the reconstructed fluorinated wurtzite ZnO(10-10) surface bearing F, after replacement of 4.5 O atoms per nm² with 2 F each (1.34 nm² cell) was studied in r2SCAN+rVV10 (remark: a rebuilt layer, which a real surface needn't reach; from a provisional projection), where its mean F-Zn ICOHP for added F bonded to 2 Zn equals -1.70 eV and its mean F-Zn bond order (ICOBI) for added F bonded to 2 Zn equals 0.19.